Crystal & Case & Functional & Remark & O 1s BE shift vs. mean O BE of the defect-free film [eV] \\
\hline
low-density a-InGaZnO$_4$ (ρ = 4.75 g/cm³) & O atom (of a hydroxyl; neighbours Zn at 2.00 Å (which has 4 O), In at 2.33 Å (5 O), In at 2.48 Å (4 O); H at 0.971 Å; 0.97 Å from the defect) at interstitial H (charge -1; as a hydroxyl; nearest metals Zn at 2.5 Å, In at 2.8 Å, Ga at 2.9 Å, In at 2.9 Å and Ga at 3.5 Å) & HSE06 ΔSCF on r2SCAN geometries & a learned potential made the glass; it may ionize in a larger cell; metals trap two of the electrons, and in HSE06 such forms are almost never as stable as charge +1; includes a lasting rearrangement of the glass; without the cell's charged background, about 0.2 eV higher per unit of positive charge & 0.75 \\